Calculated properties

LAK on r2SCAN geometries gives an O atom (bonded to 3 In; 3.05 Å from the defect) at an O vacancy (charge 0; the missing O was bonded to 3 In; nearest metals In at 1.9 Å, In at 2.0 Å, In at 3.0 Å, Zn at 3.3 Å and In at 3.6 Å) in low-density amorphous structure of InGaZnO4 at 4.75 grams per cubic centimetre (remark: such values missed their lab check; a learned potential made the glass) a ¹⁷O quadrupole coupling constant (C_Q) of 3.73 MHz. HSE06 ΔSCF on r2SCAN+rVV10 geometries predicts that an F atom (bonded to Si of the surface) of reacted GeF4 (split into F3GeHO (with OH from the slab, with no bond to the surface) and F (on Si)) on low-cristobalite SiO2 (101) facet terminated by single silanols at 4.9/nm² (at a coverage of 0.61/nm²) (remark: not checked against measurements; other products may be lower) has a F 1s BE shift (reference: F attached to Ge in GeF4 vapor) of -1.34 eV. r2SCAN + T-matrix and Boltzmann transport predicts that a vacancy on O's site in monoclinic HfO2 (P21/c) (fourfold O site, neutral, 1e20 defects/cm³, averaged over directions) (remark: this method missed its lab check; the host's anharmonic force constants fit less well than usual; a lower structure may have been missed; this charge state may not be the stable one) has a relative decrease in lattice thermal conductivity κ_L at room temperature of 5.7 % and an excess thermal resistivity at room temperature of 4.7 m K/kW. rev-vdW-DF2 gives H2O2* on Ir(111) a shortest interfacial O–Ir bond, adsorbate O to surface Ir of 2.23 Å, a max. O-H bond length (adsorbate) of 1.00 Å and an O–O bond length in the adsorbate of 1.48 Å. r2SCAN+rVV10 predicts that InMe3 adsorbed on bare α-Al2O3(0001) (coverage 0.73 per nm², reacted: split into InCH3 (on O) and 2 × CH3 (on Al), 2 In-C bonds opened) (remark: not checked against measurements; other products may be lower) has a reactive chemisorption energy, gas-phase reference (negative = exothermic) of -3.33 eV. rev-vdW-DF2 gives the decomposition of SiClI3* into SiI3* and Cl* over Si/Ti-terminated TiSi2(131) in the C54 phase (lattice constants ordered a < b < c) (remark: this method missed its lab check; it probably has a faster way to split; only an estimate, as no saddle converged; a reactant or product has no intact minimum) an E_TS relative to the gas-phase reactant of -2.60 eV. r2SCAN+rVV10 gives the reaction Hf(OtBu)4 → Hf(OtBu)3* + OtBu* (Hf(OtBu)4 = tetrakis(tert-butoxo)hafnium) at a full inhibitor layer of acetylacetone (enol) (bound by Hacac → C5H7O2* + ½ H2; 2.5 per nm²) on bare Ru(0001) slab (slab cell with a surface area of 1.57 nm²) (remark: not checked against measurements; an unconfirmed saddle; the inhibitors move aside, over an unknown barrier) an E_TS relative to the separated reactants of 1.04 eV, a reaction barrier from the adsorbed state of 2.25 eV and a TS energy on the inhibited surface relative to that on the uninhibited surface, each at its best site of 3.48 eV. rev-vdW-DF2 gives Mo(NH)(OH)Cl2 adsorbed on Mo/N-terminated β-Mo2N(001) (remark: the program warned about an electronic state) a nearest-neighbor distance from adsorbate Mo to surface Mo of 2.81 Å, a shortest interfacial Cl–Mo bond, adsorbate Cl to surface Mo of 2.48 Å, a shortest interfacial N–Mo bond, adsorbate N to surface Mo of 2.02 Å, a shortest interfacial O–Mo bond, adsorbate O to surface Mo of 2.11 Å, a max. Mo-Cl bond length (adsorbate) of 2.48 Å and a Mo–N bond length in the adsorbate of 1.87 Å. HSE06 hybrid DFT gives a silicon dangling bond with three silicon neighbors after hydrogen addition, close to the interface of SiO2 with Si(001) (located in Si, interface 2 at a distance of 0.8 Å) (remark: one site in one model; shallow levels aren't counted; a lower structure may be missing) a most stable charge state over the full Si bandgap of 0.00 e. harmonic transition-state theory on optB88-vdW//rev-vdW-DF2 gives *NH3 → *NH2 + *H on Mo(110) predosed with bromine to 6.2 atoms nm⁻² (lateral cell area: 1.12 nm²) (remark: the same calculation in rev-vdW-DF2 missed its lab check on clean surfaces' barriers) a log10 of the rate constant of the forward reaction in s⁻¹ at 200 °C of 2.8, a log10 of the rate constant of the forward reaction in s⁻¹ at 300 °C of 4.5, a log10 of the rate constant of the forward reaction in s⁻¹ at 400 °C of 5.7 and a base-10 logarithm of the per-site reverse rate constant in s⁻¹ at 300 °C and unit coverages of -0.6. r2SCAN+rVV10 gives the band of the bend of SiH bonded to three Si (2 modes per cell) at the reacting site after the step BH3(g) → BH2* + H* (at neighbouring atoms of two dimers in one row (bare Si and bare Ge)) on bare Si(001)-2×1 (A_cell = 2.4 nm²) (remark: the product may have lower forms) a lower end of the band's harmonic frequency range of 627 cm^-1 and an ω_harm (highest mode of the band) of 634 cm^-1. HSE06-D3(BJ)//r2SCAN+rVV10 gives the reaction [C6H3N3]H* + RuO4 → [C6H3N3]ORuO2(OH)* at a full inhibitor layer of benzotriazole (bound by benzotriazole + NH2* → C6H4N3* + NH3; 3.4 per nm²), less one molecule per cell, on non-crystalline Si3N4 with 4.3 surface NH2 and 4.3 surface NH per square nanometer (slab cell with a surface area of 1.16 nm²) (remark: not checked against measurements; its edge-sharing tetrahedra may be unusually reactive; one patch of a glass that a learned potential made; the slab has a lower form) an E_TS relative to the separated reactants of 0.33 eV, a reaction barrier from the adsorbed state of 1.01 eV and an adsorbed-product state energy with respect to the isolated reactants of -2.26 eV. G0W0 from r2SCAN + r2SCAN relaxation energies predicts that Si_i in GaAl7N8 (No. 8) (ordered phase of the alloy) (remark: a lower state may be missing; an unsure finite-size correction; the host's gap may be too narrow; not converged with the cell's size; not checked against measurements) has a charge-state transition level (+4/+2) referenced to the VBM of 2.40 eV and a charge-state transition level (+2/0) referenced to the VBM of 3.69 eV. PBE0-D3(BJ)//ωB97X-D3(BJ) predicts that gaseous TiCl(NMe2) (name: chloro(dimethylamido)titanium) (remark: not checked against measurements; a ground state's spin is unsure) has an AEA of 0.57 eV and a VDE of the anion of 0.64 eV.